SrPtAl2 [R-3m] by PET-OMat-S (machine-learned potential) (remark: without LO-TO splitting) -> highest Γ-point phonon frequency 343 cm⁻¹
ordered Mg₀.₆Zn₀.₄Se [C2/m] by MACE-MPA-0 (machine-learned potential) (remark: without LO-TO splitting) -> highest Γ-point phonon frequency 249 cm⁻¹
indium antimonate (InSbO₄) [F4̄3m] by HSE06 hybrid DFT (remark: without LO-TO splitting) -> highest Γ-point phonon frequency 977 cm⁻¹
In₃AgAs₂S₂ [P4̄m2] by GGA-PBEsol (remark: without LO-TO splitting) -> highest Γ-point phonon frequency 282 cm⁻¹
PbLiCl₃ [Pm] by SevenNet-0 (machine-learned potential) (remark: without LO-TO splitting) -> highest Γ-point phonon frequency 321 cm⁻¹
Ag5Al [P4/mmm], -0.75% uniaxial strain along [100] by PET-OMAD-S (machine-learned potential) (remark: without LO-TO splitting) -> highest Γ-point phonon frequency 250 cm⁻¹
Pt₂HfSi₂ [I4/mmm] by MACE-MPA-0 (machine-learned potential) (remark: without LO-TO splitting) -> highest Γ-point phonon frequency 502 cm⁻¹
AlTa₂W [P4₂/mmc] by PET-OMAD-S (machine-learned potential) (remark: without LO-TO splitting) -> highest Γ-point phonon frequency 317 cm⁻¹
L12 Pt₃Mn [Pm3̄m] by GGA-PBEsol (remark: without LO-TO splitting) -> highest Γ-point phonon frequency 210 cm⁻¹
MgCaGe [P4/nmm] by PET-MAD-S 1.6 (machine-learned potential) (remark: without LO-TO splitting) -> highest Γ-point phonon frequency 300 cm⁻¹
HgSb2Se2Cl2 [C2/m], +0.8% biaxial strain in the (001) plane by GGA-PBEsol (remark: without LO-TO splitting) -> highest Γ-point phonon frequency 201 cm⁻¹
Ag₂LaCa [Fm3̄m] by HSE06 hybrid DFT (remark: without LO-TO splitting) -> highest Γ-point phonon frequency 166 cm⁻¹
rock salt magnesium selenide, at 6 GPa by GGA-PBEsol (remark: without LO-TO splitting) -> highest Γ-point phonon frequency 235 cm⁻¹
Bi₃AgS₆ [P1̄] by PET-OMAD-S (machine-learned potential) (remark: without LO-TO splitting) -> highest Γ-point phonon frequency 314 cm⁻¹
Zn₃Hg₂MgTe₆ [P3m1], -2.4% uniaxial strain along [0001] by r2SCAN meta-GGA (remark: without LO-TO splitting) -> highest Γ-point phonon frequency 280 cm⁻¹
ScCsSTe [R3m] by PET-OMat-S (machine-learned potential) (remark: without LO-TO splitting) -> highest Γ-point phonon frequency 267 cm⁻¹